First-principles data

monoclinic ZrO2 [P21/c], S on O's site, on the O site with 3 Zr neighbours at a mean 2.09 Å, net spin 0 μB at charge +2 and 1 μB at charge +1 / HISS (remark: it has rearranged away from the named sites; a lower electronic state was found; one charge is never the lowest (negative U); such values missed their lab check) / vertical emission energy if radiative (electron capture at charge +2) 0.64 eV / vertical photoionization energy (electron release from charge +1) 5.56 eV
gaseous RhBr4, name: rhodium tetrabromide / r2SCAN-D4//ωB97X-D3(BJ) / electronic energy of the quartet relative to the doublet 0.67 eV
one Au atom on free-standing monolayer 1H-MoS2 with one S vacancy in the upper face, where it lands from below / r2SCAN+rVV10 / Bader charge of Au 0.12 e / Hirshfeld moment of Au 0.03 μB / net spin moment 1 μB / shortest Au-S distance 2.24 Å
amorphous Al2O3 with 7.2 OH per nm², reaction [C5H7O2]* + MoOF4 → F* + [C5H7O2]MoOF3* at a full inhibitor layer of acetylacetone (enol) (bound by Hacac + OH* → C5H7O2* + H2O; 3.6 per nm²), less one molecule per cell,, 1.11 nm² cell, gas at 10 Pa / transition-state theory on optB88-vdW//r2SCAN+rVV10 (remark: not checked against measurements; one patch of a glass that a learned potential made; the slab has a lower form; with estimated vibrations) / log10 of the rate constant of the reaction from the adsorbed state in s⁻¹ (400 °C) -0.6
Co(0001) (clean surface), inhibitor layer of ethanol (bound by EtOH → C2H5O* + ½ H2), 1.47 nm² supercell / optB88-vdW//r2SCAN+rVV10 (remark: r2SCAN+rVV10 missed its lab check on layers' densities and losses) / reaction energy per added molecule (from 0 to 0.7 per nm²) -0.92 eV / reaction energy per added molecule (from 0.7 to 1.4 per nm²) -0.98 eV / reaction energy per added molecule (from 1.4 to 2 per nm²) -0.81 eV / reaction energy per added molecule (from 2 to 2.7 per nm²) -0.82 eV / reaction energy per added molecule (from 2.7 to 3.4 per nm²) -0.84 eV / reaction energy per added molecule (from 3.4 to 4.1 per nm²) -0.97 eV
one additional Ga atom in an H-free amorphous SiOC network with 9% C, charge state 0, ground-state site in each structural model, averaged over models / r²SCAN (remark: this method missed its lab check; the glass is a bond-switching model) / distance from Ga to its nearest atom 1.81 Å
Nb(CH3)3Cl2 + SiH4 → Nb(SiH3)(CH3)2Cl2 + CH4 silylation transition state in the gas phase, reaction path with spin multiplicity 1 / ωB97X-D3(BJ) / H-C distance (forming bond) 1.53 Å / H-C Mayer bond order (forming bond) 0.28
Cu [Fm-3m], (5 3 -1) face, unreconstructed (110) vicinal / LDA on rescaled PBEsol geometries (remark: not checked against measurements) / surface energy 2.1 J/m²
HfZrO4 [Pc], Ga on Hf's site, polar orthorhombic phase, Hf and Zr in alternate (001) planes, charge +1, spin 1, about C1 symmetry, nucleus: O with 1 Hf at 2.05 Å and 2 Zr at 2.05 to 2.17 Å, 2.77 Å from the atom with the most spin / HSE06 (remark: a lower, rearranged state exists) / net p spin on the atom (in its PAW sphere) 0.030 electrons
gas-phase reaction Cu(acac)(N2) → Cu(acac) + N2, acac: acetylacetonato / a collision-limit estimate on r2SCAN-D4//PBE0-D3(BJ) (remark: not checked against measurements) / log10 of an upper bound on the high-pressure rate constant in s⁻¹ (200 °C) 4.2 / log10 of an upper bound on the high-pressure rate constant in s⁻¹ (300 °C) 6.5 / log10 of an upper bound on the high-pressure rate constant in s⁻¹ (400 °C) 8.0
S at the Σ5 (310)[001] symmetric tilt grain boundary in bcc Mo, interstitial, 3.19 solute atoms per nm² / PBEsol + Landauer transport (remark: the same calculation in r2SCAN missed its lab check on pure metals' clean boundaries; the solute changed the boundary's structure; may not be converged) / specific resistance added to the clean boundary's 0.238 fΩ m² / specific resistance 0.876 fΩ m² / mean electron reflection probability 52.6 % / Landauer conductance per area 0.6004 ×10¹⁵ S/m²
adsorbate-free Pt(111), one impact of a neutral 14.3 eV Xe atom, incidence angle 45° from the surface normal, impact parameters 0.94 and 1.90 Å to two top-layer Pt atoms, slab at 0 K, depth measured from the topmost host atom, positive inward / r2SCAN molecular dynamics (remark: one trajectory, not a mean) / gain in potential energy (at 1.3 fs) -0.07 eV / gain in potential energy (at 16.5 fs) -0.11 eV / gain in potential energy (at 30.6 fs) -0.13 eV / gain in potential energy (at 44.7 fs) -0.02 eV / gain in potential energy (at 59 fs) 0.76 eV / gain in potential energy (at 74 fs) 2.53 eV
dissociative electron capture by gaseous C2H to give CH + C⁻, parent molecule: ethynyl radical / B2GP-PLYP-D3(BJ)//ωB97X-D3(BJ) (remark: not checked against measurements) / thermochemical threshold energy at 0 K 6.31 eV
wurtzite GaN with Y on 8.33% of the cation sites, (0001) film at +2% biaxial strain, one quasi-random Ga44Y4N48 cell / PBEsol (remark: not checked against measurements) / longitudinal sound speed along c at open circuit 7.19 km/s
(110)-oriented silicon with hydrogen surface termination outside the reaction site, band of the symmetric Si-H stretch of SiH3 bonded to Si (one mode per cell) at the reacting site before the step Si2H5* → SiH* + SiH4(g) (at two bonded surface atoms (Si-Si2H5 and Si-H)), cell area 1.3 nm² / r2SCAN+rVV10 (remark: not checked against measurements; this method's intensities are noisy on Si and Ge, and weak ones by twofold or more) / infrared intensity (per cell, field normal to the surface) 34 km/mol
Mo(OH)* → MoO* + H* on the Si-terminated Mo5Si3(110) surface / RPBE//rev-vdW-DF2 (remark: this method puts whole depositions too far uphill) / reaction energy (each species adsorbed separately) -0.22 eV
Nb [Im-3m], sheared along [100] on (001), cell otherwise free to relax / r²SCAN (remark: the structure may change to another form before the highest stress) / true shear stress (at 17.5% shear strain) 5.81 GPa / true shear stress (at 21% shear strain) 8.12 GPa / true shear stress (at 24.5% shear strain) 10.4 GPa / true shear stress (at 28% shear strain) 12.4 GPa / true shear stress (at 29.8% shear strain) 13.0 GPa
gaseous Hf(SiH3)4, name: tetrakis(silyl)hafnium / ωB97X-D3(BJ) / Hf-Si distance (center to ligand) 2.716 Å / smallest Si-Hf-Si angle 109 degrees / largest Si-Hf-Si angle 110 degrees
reaction ScCl* → Sc* + Cl* on Al/Sc-terminated Al3Sc(111) precovered with 12.1 N per nm², surface cell area 1.16 nm² / RPBE//rev-vdW-DF2 (remark: the surface itself rearranges; the layer has a lower arrangement that the search missed; the barrier may be too high, as the path starts above the reactants' lowest state; the layer rearranges into a higher form than its reference, and a lower one may exist; may include a further rebuilding of the surface) / activation barrier from the adsorbed reactant 1.70 eV
m-HfO2, migration of the Nb(Hf)–Vac(Hf) pair, path: the lowest for long-range travel along one line, charge -3 / PBEsol (remark: a rival form or path lies close; not checked against measurements) / lowest principal value of the saddle's elastic dipole less the ground state's orientation average (positive if it expands the crystal) -6.8 eV / middle principal value of the saddle's elastic dipole less the ground state's orientation average (positive if it expands the crystal) 7.9 eV / highest principal value of the saddle's elastic dipole less the ground state's orientation average (positive if it expands the crystal) 12.7 eV
Nb4N3 [I4/mmm], W atom occupying a Nb lattice site (W(Nb)), lowest-energy inequivalent site / r²SCAN (remark: not checked against measurements) / solution energy (against bulk W and bulk Nb) 1.50 eV
dicobalt hexacarbonyl tert-butylacetylene adsorbed on TiN(111), with a full layer of O in the places of the next N, not dissociated, surface concentration 0.68E14 cm-2 / rev-vdW-DF2 (remark: not checked against measurements; an idealized termination) / adsorption energy (negative if bound) -0.68 eV
reaction 1/2 [RhCl(PF3)2]2(g) + 1/2 SiH4(g) → Rh(s) + 2 PF3(g) + 1/2 SiCl2(g) + H2(g) / r2SCAN+rVV10//rev-vdW-DF2 (remark: this method missed its lab check, putting depositions too far uphill) / electronic reaction energy 1.67 eV / reaction free energy with each gas at 1 bar (200 °C) -0.35 eV / reaction free energy with each gas at 1 bar (300 °C) -0.73 eV / reaction free energy with each gas at 1 bar (400 °C) -1.10 eV
W(110) (clean surface), reaction [C4H7O]* + Hf(MeCp)2Me(OMe) → Me* + [C4H7O]Hf(MeCp)2(OMe)* (Hf(MeCp)2Me(OMe) = methoxo(methyl)bis(methylcyclopentadienyl)hafnium) at a full inhibitor layer of butanal (bound by butanal → C4H7O* + ½ H2; 4.0 per nm²), less one molecule per cell,, 1.48 nm² supercell / optB88-vdW//r2SCAN+rVV10 (remark: not checked against measurements) / reaction energy (from the separated reactants to the adsorbed products) -1.04 eV